formula	space group	system	functional	result
Sc₁₆PtGa₆Al₉	Fm3̄m	-	r2SCAN	net magnetic moment 0.00 μB/atom
Fe₂GaVO₆	R3	start: HSE06	G₀W₀@HSE06	band gap by G0W0 from HSE06 2.22 eV; least direct gap within one spin by G0W0 from HSE06 2.29 eV; splitting of the conduction edge between the spins by G0W0 from HSE06 1.82 eV; splitting of the valence edge between the spins by G0W0 from HSE06 1.76 eV
Y4Sc6Zr4Rh9B22	P6/mmm	-	r2SCAN	volume 12.2 Å³/atom
MnTiN₂	P2/c	-	r2SCAN	density 5.42 g/cm³; energy above competing phases 71 meV/atom; cohesive energy 5.57 eV/atom; states at Fermi level 0.06 per eV per atom
Na₂V₆O₁₅	P2₁/m	-	r²SCAN+U	density 3.64 g/cm³; energy above competing phases 15 meV/atom; states at Fermi level 0.13 per eV per atom
WMo2N6	P-62m	-	HSE06	theoretical band gap 1.15 eV
Li₇SbS₂	Imm2	-	r²SCAN+rVV10	density 2.36 g/cm³; energy above competing phases 93 meV/atom; cohesive energy 3.14 eV/atom
MnTcO₃	R3c	-	r²SCAN+U	net magnetic moment 0.00 μB/atom